According to B2GP-PLYP-D3(BJ)//ωB97X-D3(BJ), the electron-induced dipolar dissociation of gaseous ZrO₂ into O⁻ and ZrO⁺ (remark: not checked against measurements) has an Eth (thermochemical, 0 K) of 11.91 eV.

According to B2GP-PLYP-D3(BJ)//ωB97X-D3(BJ), the gas-phase dissociative electron attachment e⁻ + MoCp2Cl2 → MoCp2Cl⁻ + Cl (remark: not checked against measurements) has an Eth (thermochemical, 0 K) of 1.87 eV.

According to PBE0-D3(BJ)//ωB97X-D3(BJ), the gas-phase dissociative electron attachment e⁻ + WF5(SH) → WF5⁻ + SH (remark: not checked against measurements) has an Eth (thermochemical, 0 K) of 0.13 eV.

At the PBE0-D3(BJ)//ωB97X-D3(BJ) level, the gas-phase dissociative ionization e⁻ + InCl2(OCH2CF3) → InCl(OCH2CF3) + Cl⁺ + 2 e⁻ (remark: not checked against measurements) shows an Eth (thermochemical, 0 K) of 16.64 eV.

At the PBE0-D3(BJ)//ωB97X-D3(BJ) level, the electron-induced dipolar dissociation of gaseous WClBr into Br⁻ and WCl⁺ (remark: not checked against measurements; a ground state's spin is unsure) shows an Eth (thermochemical, 0 K) of 8.60 eV.

At the PBE0-D3(BJ)//ωB97X-D3(BJ) level, the gas-phase dissociative electron attachment e⁻ + CMe → C + CH3⁻ (remark: not checked against measurements) shows an Eth (thermochemical, 0 K) of 3.91 eV.

According to PBE0-D3(BJ)//ωB97X-D3(BJ), the gas-phase DEA pathway of TiCl₄(OH₂) with TiCl₄⁻ as the ionic fragment and H₂O as the neutral fragment (remark: not checked against measurements) has an Eth (thermochemical, 0 K) of -2.54 eV.

At the ωB97M-V//ωB97X-D3(BJ) level, the electron-induced dipolar dissociation of gaseous Si₂F₆ into F⁻ and SiF₃SiF₂⁺ (parent molecule: hexafluorodisilane) (remark: not checked against measurements) shows an Eth (thermochemical, 0 K) of 11.61 eV.

At the CCSD(T)//ωB97X-D3(BJ) level, the SiH₃⁻ + As DEA channel of gaseous As(SiH₃) (remark: not checked against measurements) shows an Eth (thermochemical, 0 K) of 0.93 eV.

At the ωB97M-V//ωB97X-D3(BJ) level, dissociative electron attachment to gas-phase Si₂F₆ yielding SiF₃⁻ + SiF₃ (parent molecule: hexafluorodisilane) (remark: not checked against measurements) shows an Eth (thermochemical, 0 K) of 1.19 eV.

According to B2GP-PLYP-D3(BJ)//ωB97X-D3(BJ), the electron-induced dipolar dissociation of gaseous LaOBr into Br⁻ and LaO⁺ (remark: not checked against measurements) has an Eth (thermochemical, 0 K) of 6.42 eV.

At the PBE0-D3(BJ)//ωB97X-D3(BJ) level, the electron-induced ion-pair dissociation of gaseous Sb(SiH₃)₂ into SiH₃⁺ and Sb(SiH₃)⁻ (remark: not checked against measurements) shows an Eth (thermochemical, 0 K) of 8.96 eV.

At the r2SCAN-D4//ωB97X-D3(BJ) level, the gas-phase dissociative ionization e⁻ + BH2Me → BHMe⁺ + H + 2 e⁻ (remark: not checked against measurements) shows an Eth (thermochemical, 0 K) of 11.35 eV.

According to ωB97M-V//ωB97X-D3(BJ), the electron-induced dipolar dissociation of gaseous GeF(OH) into F⁻ and Ge(OH)⁺ (remark: not checked against measurements) has an Eth (thermochemical, 0 K) of 9.11 eV.

According to CCSD(T)//ωB97X-D3(BJ), the gas-phase dissociative electron attachment e⁻ + PH2(NHMe) → PH2 + NHMe⁻ (remark: not checked against measurements) has an Eth (thermochemical, 0 K) of 2.59 eV.

At the r2SCAN-D4//ωB97X-D3(BJ) level, the gas-phase dissociative ionization e⁻ + MgCp(NCO) → Mg(NCO) + Cp⁺ + 2 e⁻ (remark: not checked against measurements) shows an Eth (thermochemical, 0 K) of 11.64 eV.